Calculations on CH₂CHCH₂* → CH₂CHCH* + H* on Ru(0001) with r2SCAN+rVV10//rev-vdW-DF2 (remark: the same calculation in rev-vdW-DF2 missed its lab check) yield an E_a from the adsorbed reactant of 0.27 eV.
Calculations on HCOOH* → HCOO* + H* on Mo(110) with rev-vdW-DF2 (remark: this method missed its lab check) yield an E_a from the adsorbed reactant of 0.60 eV and an apparent activation energy relative to the gas-phase reactant of -1.09 eV.